crystal & space group & system & functional & remark & result \\
\hline
ZnPt$_{3}$CaSr & R3m & uniaxial strain ε = +0.75% along [1-100] & BEEF-vdW & - & DOS within ~0.2 eV of E$_{F}$ 0.323 states/eV per atom; ΔE vs. the undeformed cell 0.437 meV atom⁻¹; axial stress under uniaxial loading (tensile positive) 0.939 GPa \\
In$_{2}$RhIr & Pmmm & - & BLYP & - & DOS within ~0.2 eV of E$_{F}$ 0.317 states/eV per atom; avg. Fermi velocity v$_{F}$ 6.531 10⁵ m/s \\
SnGaCu & Fmmm & - & PBEsol & - & DOS within ~0.2 eV of E$_{F}$ 0.380 states/eV per atom; Voigt–Reuss–Hill shear modulus 16.22 GPa; polycrystalline Young's modulus (Hill) 45.61 GPa; isotropically averaged Drude plasma energy 8.238 eV; ρ × λ (directional average) 8.456 10⁻¹⁶ Ω m²; isotropic Poisson ratio (VRH) 0.406 \\
Ti5Ir3 & P4/mmm & - & r2SCAN & - & DOS within ~0.2 eV of E$_{F}$ 0.590 states/eV per atom \\
CdRh$_{5}$ & P4/mmm & - & TASK & - & DOS within ~0.2 eV of E$_{F}$ 1.232 states/eV per atom \\
SnNb$_{2}$Ti & Ama2 & - & revTPSS & - & DOS within ~0.2 eV of E$_{F}$ 1.497 states/eV per atom \\
PdRhAs & F-43m & - & AM05 & - & DOS within ~0.2 eV of E$_{F}$ 0.601 states/eV per atom; avg. Fermi velocity v$_{F}$ 4.198 10⁵ m/s; Voigt–Reuss–Hill shear modulus 24.44 GPa; polycrystalline Young's modulus (Hill) 70.31 GPa; C11 198.7 GPa; C12 185.5 GPa \\
InCu & P6$_{3}$/mmc & - & r2SCAN & - & DOS within ~0.2 eV of E$_{F}$ 0.431 states/eV per atom; avg. Fermi velocity v$_{F}$ 10.37 10⁵ m/s \\
ZnTi & P4/nmm & in the unit cell of TiAg & HISS & - & DOS within ~0.2 eV of E$_{F}$ 0.649 states/eV per atom \\
Ag$_{2}$RuSc$_{3}$ & P4/mmm & - & WC & - & DOS within ~0.2 eV of E$_{F}$ 0.696 states/eV per atom \\
Nb$_{4}$B$_{2}$SnTe & P-6m2 & uniaxial strain ε = +2.4% along [11-20] & r2SCAN+SOC & - & DOS within ~0.2 eV of E$_{F}$ 0.380 states/eV per atom; ΔE vs. the undeformed cell 5.306 meV atom⁻¹; axial stress under uniaxial loading (tensile positive) 4.247 GPa \\
RhFeZr$_{2}$ & P4/mmm & - & HSE06 & - & DOS within ~0.2 eV of E$_{F}$ 0.536 states/eV per atom; degree of spin polarisation around E$_{F}$ 10.16 %; largest single-site spin moment (m$_{max}$) 2.790 μ_B \\
Ga$_{2}$Rh$_{3}$Sr & P6/mmm & - & HSE06 & doubtful & DOS within ~0.2 eV of E$_{F}$ 0.347 states/eV per atom \\
Ir$_{3}$Hf & Pm-3m & - & r2SCAN+SOC & - & DOS within ~0.2 eV of E$_{F}$ 0.664 states/eV per atom \\
Mo$_{2}$BGa & P6$_{3}$/mmc & - & HSE06 & - & DOS within ~0.2 eV of E$_{F}$ 0.352 states/eV per atom \\
Nb$_{3}$TaCN & Imm2 & - & PBEsol & - & DOS within ~0.2 eV of E$_{F}$ 0.763 states/eV per atom; Voigt–Reuss–Hill shear modulus 84.47 GPa; polycrystalline Young's modulus (Hill) 224.7 GPa; isotropically averaged Drude plasma energy 3.446 eV; ρ × λ (directional average) 11.63 10⁻¹⁶ Ω m²; isotropic Poisson ratio (VRH) 0.330 \\
Cu$_{2}$ScBaSi$_{2}$ & P-3m1 & - & PBEsol & - & DOS within ~0.2 eV of E$_{F}$ 0.417 states/eV per atom; Voigt–Reuss–Hill shear modulus 50.18 GPa; polycrystalline Young's modulus (Hill) 124.0 GPa; C11 175.1 GPa; C12 42.25 GPa; C13 38.83 GPa \\
CdTi$_{2}$ & I4/mmm & in the unit cell of Ti$_{2}$Zn & MS0 & - & DOS within ~0.2 eV of E$_{F}$ 0.774 states/eV per atom; avg. Fermi velocity v$_{F}$ 3.115 10⁵ m/s \\
CuIr & P4/nmm & - & MN12-SX & doubtful: the k-mesh, or the interpolation on it, may be too coarse & DOS within ~0.2 eV of E$_{F}$ 0.374 states/eV per atom; avg. Fermi velocity v$_{F}$ 5.448 10⁵ m/s \\
CoRhCaP$_{2}$ & I-4m2 & - & PBEsol+SOC & - & DOS within ~0.2 eV of E$_{F}$ 0.605 states/eV per atom; largest single-site spin moment (m$_{max}$) 0.677 μ_B; maximum on-site orbital magnetic moment (absolute value) 0.007 μ_B \\
InCu$_{2}$Ba & R-3m & in the unit cell of BaPt$_{2}$In & HSE06 & - & DOS within ~0.2 eV of E$_{F}$ 0.581 states/eV per atom; avg. Fermi velocity v$_{F}$ 5.252 10⁵ m/s \\
W$_{5}$Mo$_{3}$ & I-4m2 & - & BEEF-vdW & - & DOS within ~0.2 eV of E$_{F}$ 0.527 states/eV per atom \\
MoNb$_{2}$TaP$_{4}$ & P3m1 & - & LDA & - & DOS within ~0.2 eV of E$_{F}$ 0.330 states/eV per atom \\
Rh2AuGe & P4/mmm & - & PBEsol & - & DOS within ~0.2 eV of E$_{F}$ 0.686 states/eV per atom; avg. Fermi velocity v$_{F}$ 3.059 10⁵ m/s; C11 340.8 GPa; C12 107.4 GPa; C13 204.4 GPa; C33 231.7 GPa \\
Ti$_{3}$HfCN & Amm2 & - & PBEsol & - & DOS within ~0.2 eV of E$_{F}$ 0.562 states/eV per atom; Voigt–Reuss–Hill shear modulus 121.5 GPa; polycrystalline Young's modulus (Hill) 304.1 GPa; isotropic Poisson ratio (VRH) 0.251; polycrystalline longitudinal elastic wave velocity v$_{l}$ 7.077 km s⁻¹; v$_{t}$ (polycrystal) 4.080 km s⁻¹ \\
Heusler InAg$_{2}$Li & - & - & TM & - & DOS within ~0.2 eV of E$_{F}$ 0.274 states/eV per atom; avg. Fermi velocity v$_{F}$ 12.56 10⁵ m/s \\
MoWGe$_{2}$Si$_{2}$ & Amm2 & - & OFR2 & - & DOS within ~0.2 eV of E$_{F}$ 0.118 states/eV per atom \\
Ga$_{2}$Hf$_{2}$La & I4/mmm & - & PBEsol+SOC & - & DOS within ~0.2 eV of E$_{F}$ 1.191 states/eV per atom \\
Ga$_{3}$Ni$_{2}$Co & P4/mmm & at a pressure of 6 GPa & r2SCAN+rVV10 & - & DOS within ~0.2 eV of E$_{F}$ 0.458 states/eV per atom \\
Pb$_{2}$GeSi$_{7}$ & Imm2 & - & rev-vdW-DF2 & - & DOS within ~0.2 eV of E$_{F}$ 0.070 states/eV per atom \\
Zr2ZnGe & P4/mmm & - & PBEsol & - & DOS within ~0.2 eV of E$_{F}$ 0.843 states/eV per atom; avg. Fermi velocity v$_{F}$ 3.642 10⁵ m/s; C11 151.0 GPa; C12 103.7 GPa; C13 93.62 GPa; C33 163.2 GPa \\
Co$_{2}$ZrLaGe$_{2}$ & P-3m1 & - & r2SCAN & - & DOS within ~0.2 eV of E$_{F}$ 0.581 states/eV per atom \\